{"formula": "MnBaTe2", "sg": "Pnma", "xc": "r2SCAN+rVV10", "ΔEf [eV per atom]": -1.32}
{"formula": "BeYKF6", "sg": "P21/m", "xc": "r2SCAN", "clamped-ion permittivity ε∞ computed with the r2SCAN functional": 2.12}
{"formula": "Ga4Sr3O9", "sg": "P-1", "xc": "HSE06", "calculated VBM–CBM gap [eV]": 4.64}
{"formula": "cubic CdSe(331) slab", "sg": "F-43m", "xc": "r2SCAN+rVV10", "remark": "may be polar", "specific surface energy [J m⁻²]": 0.64}
{"formula": "BiSb2Se4", "sg": "R-3m", "xc": "r2SCAN+rVV10", "magnetization M [Bohr magnetons per atom]": 0.00}
{"formula": "Ta2Bi4O11", "sg": "P-1", "case": "gap: HSE06, wavelength: 589, thickness: 500", "xc": "r2SCAN with independent particles and HSE06's gap, where absorption reaches 1 per μm", "photon energy at which the absorption coefficient reaches 1 μm⁻¹ [eV]": 4.17}
{"formula": "Cu4YSi2", "sg": "P42/mnm", "xc": "r2SCAN", "volume [Å³/atom]": 14.3}
{"formula": "stannite Cu2CdSiTe4", "sg": "I-42m", "xc": "DD-r2SCANH with spin-orbit coupling", "calculated VBM–CBM gap [eV]": 1.05}